At the DD-PBE0 on HSE06 geometries level, the complex formed by a substitutional Pt dopant and H in an interstitial position (Pt_Si–H_i) in diamond cubic silicon (charge 0, spin 1/2, about Cs symmetry, nucleus: Si with 3 Si at 2.33 to 2.38 Å, 1 H at 2.35 Å and 1 Pt at 2.37 Å, 2.37 Å from the atom with the most spin, mean of 2 alike) shows a N↑ − N↓ in the atom's Voronoi cell of 0.145 electrons.